DFT results

## MgZn3Se4 (space group R3m)
PET-MAD-S 1.6 (machine-learned potential) results
volume: 23.6 Å³ per atom

## GaAl2BSb4 (space group P3m1)
PET-MAD-S 1.6 (machine-learned potential) results
G_VRH: 34.01 GPa
Young's modulus E in the Hill approximation: 85.11 GPa
C11: 100.5 GPa
C12: 34.91 GPa
C13: 26.92 GPa
C33: 138.0 GPa

## VIrSn (space group F-43m)
rSCAN results
volume: 18.4 Å³ per atom

## Al2S2ClBr (space group No. 8)
BLYP+D3 results
formation energy from the elements: -1.68 eV/atom

## V2Co3 (space group I4/mmm)
AM05 results
volume: 11.0 Å³ per atom

## In5Sb3Se3 (space group No. 25)
r2SCAN meta-GGA results
remark: doubtful: the gap is so narrow that the bands may be inverted
effective mass of electrons: 0.07 m0

## V2CrCo6Al3 (space group No. 71)
r2SCAN+rVV10 results
net magnetic moment μ: 0.58 μ_B/atom

## KLiSe (space group No. 62)
DFT (PBEsol) results
effective mass of electrons: 0.26 m0

## Cs2Au2Te5Se (space group No. 5)
DFT (PBEsol) results
K_0: 17 GPa

## TiPdNiAl (space group No. 216)
MACE-MPA-0 (machine-learned potential) results
G_VRH: 27.61 GPa
Young's modulus E in the Hill approximation: 77.86 GPa
C11: 149.6 GPa
C12: 141.4 GPa
C44: 73.63 GPa
ν_VRH: 0.410

## Ti2Ge2O7 (space group No. 12), lattice parameters set to Ti2Si2O7 values
r2SCAN meta-GGA results
remark: doubtful: it relaxed to a cell whose proportions differ from the given one's by over 8%
largest single-site spin moment (m_max): 0.772 Bohr magnetons

## MgCuAgSiSe4 (space group No. 82)
DFT-LDA results
volume: 22.6 Å³ per atom

## CaHg2 (space group No. 74)
HSE06 hybrid DFT results
remark: doubtful
D(E) averaged from about 0.2 eV below to about 0.2 eV above E_F: 0.401 states/eV per atom

## LaCu2GaGe (space group No. 107), lattice parameters set to LaRh2GaGe values
DFT (PBEsol) results
intrinsic resistivity at 300 K: 15.6 μΩ-cm

## Pd2CuSn (space group No. 139), (010) in-plane biaxial strain of -3%
HSE06 hybrid DFT results
calculated energy band gap: 0.00 eV

## LaCaNi4In2 (space group No. 187)
r2SCAN meta-GGA results
volume: 19.9 Å³ per atom

## Cs3Au2I (space group No. 123)
r2SCAN meta-GGA results
volume: 42.6 Å³ per atom

## SrAgIn2 (space group No. 160)
r2SCAN meta-GGA results
formation energy from the elements: -0.37 eV/atom

## inverse perovskite Sr3NSb
DFT (PBEsol) results
ν_VRH: 0.178
longitudinal acoustic velocity (polycrystalline average): 4.655 km/s
polycrystalline shear wave velocity: 2.912 km/s
Debye temperature derived from elastic moduli: 317.6 K

## Ga3TeSe2 (space group No. 8), (001) in-plane biaxial strain of -1%
rVV10 results
min. optical phonon freq. at Γ (imag. as negative): 45.36 1/cm

## ZnAu2SiS4 (space group No. 31)
r2SCAN meta-GGA results
formation energy from the elements: -0.45 eV/atom

## LuCuSi (space group No. 186), (0001) in-plane biaxial strain of +2%
HSE06 hybrid DFT results
min. optical phonon freq. at Γ (imag. as negative): 98.55 1/cm

## NaAg3SiSe4 (space group No. 215)
DFT-LDA results
formation energy from the elements: -0.15 eV/atom

## CdHg4Se2Te3 (space group No. 119)
Stillinger-Weber (force field) results
remark: without LO-TO splitting
top zone-centre optical mode: 204 1/cm